Calculated properties

Calculations on a Ga atom (bonded to 4 O and 1 H; to 4 O without the defect; 1.71 Å from the defect) at an O vacancy holding two H (charge +2; as one H on metal and a hydroxyl; the missing O was bonded to 1 In, 1 Ga and 2 Zn; nearest metals Ga at 1.8 Å, Zn at 2.1 Å, In at 2.3 Å, Zn at 2.5 Å and Zn at 3.3 Å) in amorphous phase of InGaZnO4 (270 K/ps quench) with DFT-r2SCAN (remark: not checked against measurements; a learned potential made the glass; without the cell's charged background, about 0.2 eV higher per unit of positive charge; with the core hole its sign may differ) yield an initial-state chemical shift of the Ga 1s binding energy from its mean in the defect-free film of 0.33 eV and an initial-state chemical shift of the Ga 1s XPS binding energy from the same atom's defect-free value of 0.00 eV.

With DFT-r2SCAN, we obtain for a Ga atom (bonded to 4 O; 3.56 Å from the defect) at interstitial H (charge +1; as a hydroxyl; nearest metals Ga at 2.5 Å, Ga at 2.7 Å, Ga at 2.8 Å, Ga at 2.8 Å and Ga at 2.8 Å) in Ga2O3 (amorphous) (remark: not checked against measurements; a learned potential made the glass; without the cell's charged background, about 0.2 eV higher per unit of positive charge; with the core hole its sign may differ) an initial-state chemical shift of the Ga 1s binding energy from its mean in the defect-free film of 0.20 eV and an initial-state chemical shift of the Ga 1s XPS binding energy from the same atom's defect-free value of 0.09 eV.

Calculations on a Ga atom (bonded to 4 O; 3.59 Å from the defect) at interstitial H (charge +1; as a hydroxyl; nearest metals Ga at 2.3 Å, Zn at 2.5 Å, Zn at 2.9 Å, In at 3.0 Å and In at 3.1 Å) in amorphous In-Ga-Zn oxide (In:Ga:Zn = 2:2:1) with DFT-r2SCAN (remark: not checked against measurements; a learned potential made the glass; without the cell's charged background, about 0.2 eV higher per unit of positive charge; with the core hole its sign may differ) yield an initial-state chemical shift of the Ga 1s binding energy from its mean in the defect-free film of 0.14 eV and an initial-state chemical shift of the Ga 1s XPS binding energy from the same atom's defect-free value of 0.02 eV.

With DFT-r2SCAN, we obtain for a Ga atom (bonded to 4 O; 3.81 Å from the defect) at interstitial H (charge +1; as a hydroxyl; nearest metals Zn at 2.5 Å, Zn at 2.6 Å, In at 2.7 Å, In at 2.8 Å and Ga at 2.9 Å) in amorphous In-Ga-Zn oxide (In:Ga:Zn = 1:1:2) (remark: not checked against measurements; a learned potential made the glass; includes a lasting rearrangement of the glass; without the cell's charged background, about 0.2 eV higher per unit of positive charge; with the core hole its sign may differ) an initial-state chemical shift of the Ga 1s binding energy from its mean in the defect-free film of -0.28 eV and an initial-state chemical shift of the Ga 1s XPS binding energy from the same atom's defect-free value of 0.03 eV.

With DFT-r2SCAN, we obtain for a Ga atom (bonded to 5 O; 3.45 Å from the defect) at interstitial H (charge -1; as H on metal; nearest metals In at 2.0 Å, In at 2.0 Å, In at 2.8 Å, In at 2.9 Å and In at 3.0 Å) in amorphous indium gallium zinc oxide with an atomic ratio of In:Ga:Zn = 3:1:1 (remark: not checked against measurements; a learned potential made the glass; usually not the lowest form at this charge; includes a lasting rearrangement of the glass; without the cell's charged background, about 0.2 eV higher per unit of positive charge; with the core hole its sign may differ) an initial-state chemical shift of the Ga 1s binding energy from its mean in the defect-free film of -0.37 eV and an initial-state chemical shift of the Ga 1s XPS binding energy from the same atom's defect-free value of -0.11 eV.

With DFT-r2SCAN, we obtain for a Ga atom (bonded to 4 O; 2.72 Å from the defect) at interstitial H (charge +1; as a hydroxyl; nearest metals Ga at 2.7 Å, In at 2.8 Å, In at 2.8 Å, In at 2.8 Å and Zn at 2.9 Å) in amorphous In-Ga-Zn oxide (In:Ga:Zn = 3:1:2) (remark: not checked against measurements; a learned potential made the glass; includes a lasting rearrangement of the glass; without the cell's charged background, about 0.2 eV higher per unit of positive charge; with the core hole its sign may differ) an initial-state chemical shift of the Ga 1s binding energy from its mean in the defect-free film of 0.04 eV and an initial-state chemical shift of the Ga 1s XPS binding energy from the same atom's defect-free value of -0.22 eV.

With DFT-r2SCAN, we obtain for a Ga atom (neighbours O at 1.89, 1.90, 1.91, 1.96 and 2.03 Å; nearest metal Zn at 2.87 Å) in amorphous indium gallium zinc oxide with an atomic ratio of In:Ga:Zn = 1:2:1 (pristine, quenched model 2) (remark: not checked against measurements; a learned potential made the glass) an initial-state chemical shift of the Ga 1s binding energy from its mean in the defect-free film of -0.03 eV.

With DFT-r2SCAN, we obtain for a Ga atom (neighbours O at 1.90, 1.95, 1.98 and 2.03 Å; H at 1.69 Å; nearest metal Zn at 2.82 Å; 1.69 Å from the defect) at an O vacancy holding one H (charge -1; as H on metal; the missing O was bonded to 1 Ga and 3 Zn; nearest metals Ga at 1.6 Å, Zn at 1.6 Å, Ga at 2.0 Å, Ga at 3.2 Å and Ga at 3.3 Å) in amorphous indium gallium zinc oxide with an atomic ratio of In:Ga:Zn = 1:3:2 (remark: not checked against measurements; a learned potential made the glass; it may ionize in a larger cell; metals trap two of the electrons, and in HSE06 such forms are almost never as stable as charge +1; without the cell's charged background, about 0.2 eV higher per unit of positive charge; with the core hole its sign may differ) an initial-state chemical shift of the Ga 1s binding energy from its mean in the defect-free film of 0.26 eV and an initial-state chemical shift of the Ga 1s XPS binding energy from the same atom's defect-free value of 0.05 eV.

Calculations on a Ga atom (bonded to 4 O; 3.76 Å from the defect) at an O vacancy holding one H (charge -1; as H on metal; the missing O was bonded to 3 Ga; nearest metals Ga at 1.6 Å, Ga at 1.8 Å, Ga at 2.1 Å, Ga at 3.4 Å and Ga at 3.4 Å) in amorphous Ga-Zn-O with Ga:Zn = 5:1 with DFT-r2SCAN (remark: not checked against measurements; a learned potential made the glass; metals trap two of the electrons, and in HSE06 such forms are almost never as stable as charge +1; without the cell's charged background, about 0.2 eV higher per unit of positive charge; with the core hole its sign may differ) yield an initial-state chemical shift of the Ga 1s binding energy from its mean in the defect-free film of 0.13 eV and an initial-state chemical shift of the Ga 1s XPS binding energy from the same atom's defect-free value of -0.24 eV.

Calculations on a Ga atom (bonded to 4 O; 3.97 Å from the defect) at interstitial H (charge +1; as a hydroxyl; nearest metals Zn at 2.3 Å, Ga at 2.4 Å, Zn at 2.6 Å, Zn at 2.8 Å and Ga at 3.1 Å) in amorphous Ga-Zn-O with Ga:Zn = 2:1 with DFT-r2SCAN (remark: not checked against measurements; a learned potential made the glass; without the cell's charged background, about 0.2 eV higher per unit of positive charge; with the core hole its sign may differ) yield an initial-state chemical shift of the Ga 1s binding energy from its mean in the defect-free film of 0.08 eV and an initial-state chemical shift of the Ga 1s XPS binding energy from the same atom's defect-free value of 0.03 eV.

Calculations on a Ga atom (bonded to 4 O; 3.89 Å from the defect) at interstitial H (charge -1; as H on metal; nearest metals Zn at 1.6 Å, Ga at 1.8 Å, In at 3.0 Å, In at 3.2 Å and Zn at 3.3 Å) in amorphous In-Ga-Zn oxide (In:Ga:Zn = 2:1:1) with DFT-r2SCAN (remark: not checked against measurements; a learned potential made the glass; usually not the lowest form at this charge; without the cell's charged background, about 0.2 eV higher per unit of positive charge; with the core hole its sign may differ) yield an initial-state chemical shift of the Ga 1s binding energy from its mean in the defect-free film of -0.28 eV and an initial-state chemical shift of the Ga 1s XPS binding energy from the same atom's defect-free value of -0.16 eV.

With DFT-r2SCAN, we obtain for a Ga atom (bonded to 5 O; 3.70 Å from the defect) at interstitial H (charge -1; as a hydroxyl; nearest metals In at 2.6 Å, In at 2.7 Å, In at 2.7 Å, In at 2.8 Å and In at 2.9 Å) in amorphous indium gallium zinc oxide with an atomic ratio of In:Ga:Zn = 10:1:1 (remark: not checked against measurements; a learned potential made the glass; it may ionize in a larger cell; metals trap two of the electrons, and in HSE06 such forms are almost never as stable as charge +1; without the cell's charged background, about 0.2 eV higher per unit of positive charge; with the core hole its sign may differ) an initial-state chemical shift of the Ga 1s binding energy from its mean in the defect-free film of 0.27 eV and an initial-state chemical shift of the Ga 1s XPS binding energy from the same atom's defect-free value of 0.03 eV.

With DFT-r2SCAN, we obtain for a Ga atom (bonded to 4 O; 3.38 Å from the defect) at interstitial H (charge +1; as a hydroxyl; nearest metals In at 2.7 Å, In at 2.7 Å, Ga at 2.8 Å, In at 2.8 Å and In at 2.9 Å) in amorphous In-Ga oxide (In:Ga = 1:1) (remark: not checked against measurements; a learned potential made the glass; includes a lasting rearrangement of the glass; without the cell's charged background, about 0.2 eV higher per unit of positive charge; with the core hole its sign may differ) an initial-state chemical shift of the Ga 1s binding energy from its mean in the defect-free film of 0.55 eV and an initial-state chemical shift of the Ga 1s XPS binding energy from the same atom's defect-free value of 0.25 eV.

With DFT-r2SCAN, we obtain for a Ga atom (bonded to 4 O; 3.09 Å from the defect) at interstitial H (charge -1; as H on metal; nearest metals Ga at 1.6 Å, Zn at 1.9 Å, Zn at 2.6 Å, Ga at 2.7 Å and Ga at 3.1 Å) in amorphous In-Ga-Zn oxide (In:Ga:Zn = 1:3:6) (remark: not checked against measurements; a learned potential made the glass; usually not the lowest form at this charge; without the cell's charged background, about 0.2 eV higher per unit of positive charge; with the core hole its sign may differ) an initial-state chemical shift of the Ga 1s binding energy from its mean in the defect-free film of -0.56 eV and an initial-state chemical shift of the Ga 1s XPS binding energy from the same atom's defect-free value of -0.26 eV.

With DFT-r2SCAN, we obtain for a Ga atom (with a share of the trapped electrons; neighbours O at 1.88, 1.89 and 1.96 Å; nearest metal Zn at 2.46 Å; 2.29 Å from the defect) at interstitial H (charge -1; as a hydroxyl; nearest metals Ga at 2.3 Å, Zn at 2.3 Å, Zn at 2.4 Å, Zn at 2.6 Å and Zn at 2.7 Å) in amorphous Ga-Zn oxide (Ga:Zn = 1:2) (remark: not checked against measurements; a learned potential made the glass; metals trap two of the electrons, and in HSE06 such forms are almost never as stable as charge +1; includes a lasting rearrangement of the glass; without the cell's charged background, about 0.2 eV higher per unit of positive charge; with the core hole its sign may differ) an initial-state chemical shift of the Ga 1s binding energy from its mean in the defect-free film of -0.19 eV and an initial-state chemical shift of the Ga 1s XPS binding energy from the same atom's defect-free value of -0.28 eV.

With DFT-r2SCAN, we obtain for a Ga atom (bonded to 4 O; 2.43 Å from the defect) at an O vacancy holding two H (charge +2; as one H on metal and a hydroxyl; the missing O was bonded to 1 In and 3 Ga; nearest metals Ga at 1.9 Å, Ga at 2.2 Å, Ga at 2.3 Å, In at 2.5 Å and Ga at 3.6 Å) in amorphous In-Ga oxide (In:Ga = 1:5) (remark: not checked against measurements; a learned potential made the glass; without the cell's charged background, about 0.2 eV higher per unit of positive charge; with the core hole its sign may differ) an initial-state chemical shift of the Ga 1s binding energy from its mean in the defect-free film of 0.22 eV and an initial-state chemical shift of the Ga 1s XPS binding energy from the same atom's defect-free value of 0.17 eV.

With DFT-r2SCAN, we obtain for a Ga atom (bonded to 4 O; 2.12 Å from the defect) at an O vacancy (charge +2; the missing O was bonded to 1 Ga and 2 Zn; nearest metals Zn at 2.0 Å, Ga at 2.1 Å, Zn at 2.3 Å, In at 3.5 Å and Ga at 3.6 Å) in amorphous indium gallium zinc oxide with an atomic ratio of In:Ga:Zn = 4:2:3 (remark: not checked against measurements; a learned potential made the glass; without the cell's charged background, about 0.2 eV higher per unit of positive charge; with the core hole its sign may differ) an initial-state chemical shift of the Ga 1s binding energy from its mean in the defect-free film of 0.40 eV and an initial-state chemical shift of the Ga 1s XPS binding energy from the same atom's defect-free value of 0.37 eV.

Calculations on a Ga atom (bonded to 4 O; 3.69 Å from the defect) at an O vacancy holding two H (charge 0; as two H on metals; the missing O was bonded to 2 Ga and 1 Zn; nearest metals Ga at 1.8 Å, Zn at 1.9 Å, Ga at 2.2 Å, Zn at 3.2 Å and Ga at 3.2 Å) in amorphous Ga-Zn-O with Ga:Zn = 1:1 with DFT-r2SCAN (remark: not checked against measurements; a learned potential made the glass; with the core hole its sign may differ) yield an initial-state chemical shift of the Ga 1s binding energy from its mean in the defect-free film of 0.06 eV and an initial-state chemical shift of the Ga 1s XPS binding energy from the same atom's defect-free value of -0.29 eV.

With DFT-r2SCAN, we obtain for a Ga atom (bonded to 6 O; 3.86 Å from the defect) at interstitial H (charge -1; as a hydroxyl; nearest metals Ga at 2.4 Å, Zn at 2.5 Å, Zn at 2.5 Å, Ga at 2.8 Å and In at 3.0 Å) in amorphous indium gallium zinc oxide with an atomic ratio of In:Ga:Zn = 1:4:1 (remark: not checked against measurements; a learned potential made the glass; it may ionize in a larger cell; metals trap two of the electrons, and in HSE06 such forms are almost never as stable as charge +1; without the cell's charged background, about 0.2 eV higher per unit of positive charge; with the core hole its sign may differ) an initial-state chemical shift of the Ga 1s binding energy from its mean in the defect-free film of -0.27 eV and an initial-state chemical shift of the Ga 1s XPS binding energy from the same atom's defect-free value of 0.07 eV.

With DFT-r2SCAN, we obtain for a Ga atom (neighbours O at 1.86, 1.87, 1.88 and 1.89 Å; nearest metal Ga at 2.91 Å; 2.47 Å from the defect) at interstitial H (charge +1; as a hydroxyl; nearest metals Ga at 2.5 Å, In at 2.6 Å, In at 2.6 Å, In at 2.9 Å and In at 2.9 Å) in amorphous In-Ga-O with In:Ga = 1:2 (remark: not checked against measurements; a learned potential made the glass; includes a lasting rearrangement of the glass; without the cell's charged background, about 0.2 eV higher per unit of positive charge; with the core hole its sign may differ) an initial-state chemical shift of the Ga 1s binding energy from its mean in the defect-free film of 0.41 eV and an initial-state chemical shift of the Ga 1s XPS binding energy from the same atom's defect-free value of 0.25 eV.

With DFT-r2SCAN, we obtain for a Ga atom (bonded to 4 O; to 5 O without the defect; 2.36 Å from the defect) at an O vacancy (charge +2; the missing O was bonded to 2 In, 1 Ga and 1 Zn; nearest metals Zn at 2.0 Å, Ga at 2.4 Å, In at 2.4 Å, In at 2.4 Å and Zn at 3.2 Å) in amorphous indium gallium zinc oxide with an atomic ratio of In:Ga:Zn = 2:1:2 (remark: not checked against measurements; a learned potential made the glass; includes a lasting rearrangement of the glass; without the cell's charged background, about 0.2 eV higher per unit of positive charge; with the core hole its sign may differ) an initial-state chemical shift of the Ga 1s binding energy from its mean in the defect-free film of 0.14 eV and an initial-state chemical shift of the Ga 1s XPS binding energy from the same atom's defect-free value of 0.29 eV.

With DFT-r2SCAN, we obtain for a Ga atom (bonded to 6 O; to 5 O without the defect; 3.34 Å from the defect) at interstitial H (charge -1; as a hydroxyl; nearest metals Ga at 2.4 Å, Zn at 2.6 Å, In at 2.7 Å, Ga at 2.8 Å and In at 2.9 Å) in amorphous indium gallium zinc oxide with an atomic ratio of In:Ga:Zn = 3:2:1 (remark: not checked against measurements; a learned potential made the glass; it may ionize in a larger cell; metals trap two of the electrons, and in HSE06 such forms are almost never as stable as charge +1; without the cell's charged background, about 0.2 eV higher per unit of positive charge; with the core hole its sign may differ) an initial-state chemical shift of the Ga 1s binding energy from its mean in the defect-free film of -0.36 eV and an initial-state chemical shift of the Ga 1s XPS binding energy from the same atom's defect-free value of -0.18 eV.

With DFT-r2SCAN, we obtain for a Ga atom (bonded to 4 O; 3.81 Å from the defect) at interstitial H (charge +1; as a hydroxyl; nearest metals Zn at 2.3 Å, Zn at 2.4 Å, Zn at 2.4 Å, Zn at 2.6 Å and Zn at 2.7 Å) in amorphous indium gallium zinc oxide with an atomic ratio of In:Ga:Zn = 1:1:4 (remark: not checked against measurements; a learned potential made the glass; includes a lasting rearrangement of the glass; without the cell's charged background, about 0.2 eV higher per unit of positive charge; with the core hole its sign may differ) an initial-state chemical shift of the Ga 1s binding energy from its mean in the defect-free film of 0.13 eV and an initial-state chemical shift of the Ga 1s XPS binding energy from the same atom's defect-free value of -0.02 eV.